Simulation summary

HSE06 ΔSCF on r2SCAN+rVV10 geometries gives an O atom (in C6H18N3O3Ti; bonded to O and C, and to Ti of the surface) of the adsorbed product of the step O-Ti(NMe2)3* + O3 → O-Ti(NMe2)2(NMeCH2-OOOH)* (earlier: Ti(NMe2)4 binds at O-H and loses NMe2 as HNMe2) on hydroxylated (001) surface of anatase TiO₂ with 4.7 terminal OH groups per nm² (θ = 0.78 nm⁻²) (remark: its lab check passed, but had no case like this; the real surface's full reconstruction is left out; the product may have lower forms; less sure, as electrons probably drifted into a level that the hole pulls down) a BE(O 1s) relative to E_vac of the surface prior to adsorption (single-line experimental calibration) of 538.87 eV and an O 1s CLS relative to the substrate component of 3.11 eV.

HSE06//r2SCAN+rVV10 gives the removal of one surface atom as H2O(g) on initially bare hexagonal La2O3(0001), after adsorbing 1.7 HF per nm² (1.20 nm² cell) (remark: not checked against measurements; a rebuilt layer, which a real surface needn't reach; an upper bound) a lowest removal energy found among the sites, with any ligands supplied by the surface of 1.21 eV.

ωB97M-V/SMD//B3LYP-D4 gives the third intermediate in the aqueous cleavage of the Si-O bond of Si(OH)F2-OSiH3 (a cluster model of SiO2) by acid hydrolysis with H3O⁺ (2 further explicit waters, etchant at 1 mol/L, associative path; at this point: adduct) a Wiberg bond index of the Si–O bond to the leaving group of 0.38, a net atomic charge of the silicon centre from intrinsic atomic orbitals of 2.00 e and an intrinsic atomic orbital (IAO) charge of the departing oxygen of -0.83 e.

PBEsol on rescaled r2SCAN geometries predicts that the V_W–Cl complex in tetragonal tungsten disilicide [I4/mmm, tetragonal] (Cl in 5-fold Si coordination) (remark: not checked against measurements) has a binding energy E_b between the vacancy and the Cl interstitial (zero-point vibrations omitted, positive if binding is favourable) of 5.75 eV and an energy released when the vacancy captures an interstitial Cl atom (positive if exothermic, with r²SCAN zero-point correction) of 5.77 eV.

HSE06 predicts that rhodium replacing magnesium in cubic MgZn₃Se₄ [P4̄3m, cubic] (chemically ordered alloy) has a nearest-neighbor Rh-Se distance (charge state -1) of 2.48 Å and a Rh off-site displacement, q = -1 of 0.26 Å.

HSE06+D3(BJ)//r2SCAN+rVV10 predicts that the clean MgO(100) surface with an adsorbed Mn_4 cluster (adsorbed without reacting with the surface) (remark: the same calculation in r2SCAN+rVV10 missed its lab check) has an energy of the heaped or upright form relative to the flat-lying form of 0.20 eV.

r2SCAN on HSE06 geometries gives tantalum replacing aluminum in alpha-alumina [R3̄c, rhombohedral] (charge -3, spin 1/2, about C1 symmetry, nucleus: Al with 6 O at 1.72 to 2.02 Å, 3.5 Å from the atom with the most spin) (remark: this charge is never the stable one; the isotropic part lacks core polarization) an isotropic hyperfine parameter a for ²⁷Al of 13.8 MHz and a ²⁷Al dipolar hyperfine coupling b (A_∥ = a_iso + 2b) of 0.97 MHz.

LC-ωPBE-D3(BJ)/SMD//B3LYP-D4 with no outer waters gives the aqueous conversion of [Fe(C4H5NO4)(H2O)3]⁺ (distorted octahedral, sextet, ligand bound by 1 amine N and 2 carboxyl O) to [Fe(C4H6NO4)(OH)(H2O)2]⁺ (octahedral, sextet, ligand bound by 1 amine N and 2 carboxyl O, protonated at carboxyl O) (balanced by liquid water; ligand, in any protonation state: iminodiacetate) (remark: not checked against measurements) a standard Gibbs energy difference (products − reactants) at 25 °C of 19.6 kJ mol⁻¹.

PBEsol predicts that an Mg cluster (n = 4) deposited on α-cristobalite SiO₂(101) with 4.9 Q³ (single) silanols per nm² (lowest-energy isomer identified, without surface reaction) (remark: the same calculation in r2SCAN+rVV10 missed its lab check; may include a change of the surface itself) has an energy to remove one atom from the cluster as an isolated adatom of 1.22 eV.

r2SCAN+rVV10 predicts that the reaction N-H* + N-InMe2* → (N)2InMe* + CH4 (later ligand exchange; following N-H* + InMe3 → N-InMe2* + CH4; the grafted In is bonded to one N and two NH2 of the surface) on β-Si3N4(0001) with 6.0 NH2 and 6.0 NH per nm² (1.50 nm² cell) (remark: charges from the smooth valence density) has an atoms-in-molecules (Bader) charge on the reacting nitrogen in the activated complex of -1.69 e, an atoms-in-molecules (Bader) charge on the reacting hydrogen in the activated complex of 0.37 e, an atoms-in-molecules (Bader) charge on the reacting indium in the activated complex of 1.53 e and an atoms-in-molecules (Bader) charge on the reacting carbon in the activated complex of -0.33 e.

HSE06 gives the complex formed by gallium replacing zirconium and niobium replacing zirconium in monoclinic zirconia [P2₁/c, monoclinic] (charge +1, spin 1/2, about C1 symmetry, nucleus: O with 1 Ga at 2.15 Å and 2 Zr at 2.27 to 2.31 Å, with the most spin) (remark: a lower, rearranged state exists) a smallest-magnitude principal value of the ¹⁷O hyperfine tensor of 79.6 MHz, a ¹⁷O HFC principal value A_ii (second largest in magnitude) of 81.7 MHz, a ¹⁷O A-tensor eigenvalue of largest magnitude of -308 MHz and a core correction A_1c to the ¹⁷O Fermi-contact hyperfine coupling of 111 MHz.

rev-vdW-DF2 gives the elementary step CHCHCHCHCCH* → CHCCHCHCHC* + H* at the N/Ti-terminated (100) surface of TiN a breaking C-H bond distance at the TS of 1.92 Å, a magnitude of the imaginary frequency at the transition state in the rigid-slab approximation of 643 cm⁻¹, a net Bader charge on the adsorbate in the activated complex of -0.93 e and a zero-point vibrational energy correction to the forward reaction barrier of -0.13 eV.

LC-ωPBE-D3(BJ)/SMD//B3LYP-D4 gives the aqueous cleavage of the Si-O bond of Si(OSiH3)2(OH)-OH (a cluster model of SiO2) by H3PO4 with H3O⁺ (3 further explicit waters, etchant at 1 mol/L, its parts already together, associative path) (remark: this method missed its lab check; the change with temperature is unreliable) a log10 of the pseudo-first-order Eyring rate constant per bond in s⁻¹ at 80 °C and 1 mol/L preassociated etchant of 0.9 and a log10 of the pseudo-first-order Eyring rate constant per bond in s⁻¹ at 160 °C and 1 mol/L preassociated etchant of 1.1.

PBE0-D3(BJ)//ωB97X-D3(BJ) gives the gas-phase ligand exchange Al(CH3)F2 + Al(CH3)3 → Al(CH3)2F + Al(CH3)2F (remark: not checked against measurements) an enthalpy change from reactants to products at 298 K of -13.5 kJ mol⁻¹.

r²SCAN gives Ga interstitial in a-LaAlO₃ (defect charge +3, ensemble average over cells) (remark: not checked against measurements; a learned potential made the glass; a lower path may be missing; the glass settles at the lowest site, which raises the barrier) a barrier to diffuse 10 Å from its lowest-energy site of 3.43 eV.

G0W0@ωB97X-D3(BJ)//ωB97X-D3(BJ) gives gaseous ZnEt(OiPr) (name: ethyl(isopropoxo)zinc) (remark: not checked against measurements) a binding energy of the occupied level numbered 8 from the HOMO, degenerate sets counted once of 13.8 eV, a binding energy of the occupied level numbered 9 from the HOMO, degenerate sets counted once of 14.5 eV, a binding energy of the occupied level numbered 10 from the HOMO, degenerate sets counted once of 14.9 eV, a binding energy of the occupied level numbered 11 from the HOMO, degenerate sets counted once of 15.1 eV, a binding energy of the occupied level numbered 12 from the HOMO, degenerate sets counted once of 15.8 eV and a binding energy of the occupied level numbered 13 from the HOMO, degenerate sets counted once of 16.8 eV.

r2SCAN with half a core hole gives an O atom (neighbours Ga at 1.88 Å (which has 4 O), Ga at 2.00 Å (5 O), In at 2.18 Å (5 O), In at 2.28 Å (5 O); 2.24 Å from the defect) at an O vacancy (charge 0; the missing O was bonded to 3 In; nearest metals In at 1.7 Å, In at 2.1 Å, In at 2.4 Å, Ga at 2.9 Å and Ga at 3.5 Å) in a-InGaZnO₄ cooled at a rate of 3 × 10¹² K/s (remark: such values missed their lab check; a learned potential made the glass) an O K-edge absorption onset shift relative to the same atom without the defect of -0.84 eV and a centre-of-gravity shift of the O K-edge absorption spectrum with respect to the same atom in the defect-free cell of -0.50 eV.

rev-vdW-DF2 gives the reaction Hf(NH3)Br3* → Hf(NH3)Br2* + Br* on Hf/N-terminated HfN(100) (remark: this method missed its lab check) an activation energy from the adsorbed reactant of 0.32 eV.

HSE06 gives zirconium replacing aluminum in wurtzite aluminum nitride (charge -1, spin 1, about C3v symmetry, nucleus: N with 3 Al at 1.85 Å and 1 Zr at 2.34 Å, 2.34 Å from the atom with the most spin) a nitrogen-14 hyperfine interaction tensor eigenvalue closest to zero of -1.63 MHz, a ¹⁴N principal hyperfine coupling constant (middle by magnitude) of -1.63 MHz, an A(¹⁴N) principal value (largest in magnitude) of -3.25 MHz and a core spin-polarisation contribution to the ¹⁴N Fermi contact term of -0.17 MHz.

B2GP-PLYP-D3(BJ)//ωB97X-D3(BJ) predicts that the gas-phase dissociative electron attachment e⁻ + HfH(NMe2)2 → Hf(NMe2)2 + H⁻ (remark: not checked against measurements) has a 0 K thermochemical limit for the reaction of 2.40 eV.

HSE06 on r2SCAN+rVV10 geometries gives P21/c ZrO₂ with 6.25% of the cations replaced by Na, charge-balanced by O vacancies at 4.69% site concentration (zero external stress, random alloy modelled by one Zr₃₀Na₂O₆₁ SQS) (remark: not checked against measurements) an energy relative to the polar o-phase (Pca2_1) of -67.8 meV per formula unit.

rev-vdW-DF2 gives an ordered monolayer of the phosphonic acid C2H7O3P (R-PO(OH)2 → RPO3H* + ½ H2, R = ethyl) on clean silver (111) surface (3.97 molecules/nm², 2 per cell) a mean molecule–substrate bond count of 2.5 per molecule and a mean bond length between adsorbate O and surface Ag of 2.36 Å.

r2SCAN molecular dynamics predicts that a knocked-on arsenic atom in InGaAs₂ (CuAu-ordered zinc blende structure, recoil bonded to 2 Ga and 2 In, 144-atom cell at 0 K, recoil direction about 3° off [11̄1] and 5° from the nearest bond, impact parameter 0.2 Å to the Ga atom 2.5 Å ahead) (remark: not checked against measurements; from the kinematics of one head-on collision with a free atom) has an E_min of Xe ions to transfer E_d (any surviving defect) of 10.3 eV and an electron beam energy threshold for any lasting displacement damage of 259 keV.

ωB97M-V//ωB97X-D3(BJ) gives the gas-phase protolysis Rh(acac)(cod) + (CH3)2NNH2 → Rh(CH3N(CH3)NH)(cod) + Hacac (Hacac: acetylacetone (enol), acac: acetylacetonate, cod: 1,5-cyclooctadiene) (remark: this method missed its lab check on activation energies; the saddle lies below the separated products) a ΔH‡(298 K) relative to separated reactants on the singlet surface of 74.0 kJ mol⁻¹.